Computed values

Within B3LYP-D4/C-PCM, the intermediate in the aqueous cleavage of the Sn-O bond of Sn(OH)3-OIn(OH)2(H2O) (a cluster model of an oxide of In, Ga, Zn or Sn, such as IGZO or ITO) by F⁻ (3 further explicit waters, etchant at 1 mol/L, a path on which the metal first binds the new group; at this point: with the bond whole and a new group other than water on the metal) is found to have a ∠(new ligand–central atom–leaving group) of 85 deg.